Simulation summary

ZrSiO4 (space group I4_1/amd), point defect Cr_Zr
functional: r²SCAN
Cr–O nearest-neighbour bond length for charge -2: 2.12 Å
off-center displacement of Cr (charge state -2): 0.02 Å